Task: estimate the PET-OMat-S (machine-learned potential) result for TaMnAl2 in P4/mmm.
Answer: heat of formation -0.25 eV/atom